At the r2SCAN meta-GGA level, P3 Pd3 Sr2 (Immm, no. 71) shows a Pd 4d orbital occupancy per atom of 9.3, a barycentre of the filled part of the Pd 4d band referenced to the Fermi energy of -3.24 eV, a P 3p orbital occupancy per atom of 4.0 and a barycentre of the filled part of the P 3p band referenced to the Fermi energy of -3.71 eV.
According to r2SCAN meta-GGA, Co1 Mg1 Si3 (Cmmm, no. 65) has an absolute value of the nuclear quadrupole coupling constant of cobalt of 29.2 MHz and a highest nuclear quadrupole resonance frequency of cobalt of 6.22 MHz.
At the r2SCAN+rVV10 level, Bi2 Br1 S4 Sc1 (C2/m, no. 12) shows a Bi 6s orbital occupancy per atom of 1.9, a normalized first moment of the occupied Bi 6s projected density of states about the VBM of -9.87 eV, a Bi 6p orbital occupancy per atom of 2.1, a Sc 3d orbital occupancy per atom of 1.6, a S 3p orbital occupancy per atom of 4.7 and a normalized first moment of the occupied S 3p projected density of states about the VBM of -2.18 eV.
At the r2SCAN+SOC level, Ta2O3(SeO4)2 (R-3m) shows an energy separation of the spin-split valence bands of 0.00 meV, a k-linear spin-splitting coefficient of the valence band of 0.00 eV Å, a conduction-band spin splitting Δ_c of 0.00 meV and a k-linear conduction-band spin-splitting coefficient of 0.00 eV Å.